formula; symmetry; system; method; remark; E_vac − EF [eV]
rhombohedral ScCu₄P₂ (11-20); R-3m; 3.9 Å film; HSEsol; -; 4.41
monoclinic MgAg₈In₂ (110); C2/m; 8.1 Å film; r2SCAN; -; 4.07
monoclinic Nb₂O₂F₃ (001); C2/c; 13.4 Å film; r2SCAN; -; 4.09
rhombohedral Mg₅Y (10-10); R32; 6.4 Å film; PBEsol; -; 3.62
manganese(II) orthogermanate; -; (010)-cut slab, about 14 Å thick, with Co for the outermost Mn; PBEsol; -; 5.35
Ti2PS2; R-3m; sheet, 2 layers; optB88-vdW; -; 5.85
tetragonal ScHf₄N₄ (001); I4/m; 9.0 Å film; PBEsol; -; 2.67
tetragonal TaPd₈ (100); I4/mmm; 8.2 Å film; r2SCAN; -; 4.70
hexagonal VMoN₂ (11-20); P-6m2; 7.0 Å film; HSE06; -; 4.66
La2NiCuO6; R-3; (11-20) surface, 8.2 Å film; LDA; -; 6.04
tetragonal WPd₃ (100); I4/mmm; 3.8 Å film; r2SCAN; -; 5.09
rhombohedral CuCoS₂ (11-20); R-3m; 8.3 Å film; PBEsol; -; 5.34
tetragonal Sc₂ZrPd₃ (110); P4/mmm; 9.1 Å film; HSE06; -; 3.61
tetragonal MnCoSe₂; P-4m2; atomically thin sheet, 1 layer; rVV10+SOC; doubtful; 4.41
ScRu2Bi; -; (110) film, about 9 Å thick, with Fe for the outermost Ru; HSE06; -; 3.61
orthorhombic Mo₃GeSi₅ (010); Imm2; 14.4 Å film; HSE06; -; 4.73